Calculations on triclinic C<sub>9</sub>H<sub>13</sub>ClN<sub>2</sub>O<sub>2</sub> (P-1) with r2SCAN+rVV10 yield an electron band mass of 9.40 m0.
Calculations on trigonal KTlTcBr<sub>6</sub> (P-31c) with r2SCAN+rVV10 yield an electron band mass of 7.80 m0.
Calculations on orthorhombic ScPuO<sub>3</sub> (Pnma) with r²SCAN yield an electron band mass of 4.20 m0.
Calculations on monoclinic CsCaCuBr<sub>4</sub> (P2<sub>1</sub>/m) with r2SCAN+rVV10 yield an electron band mass of 0.36 m0.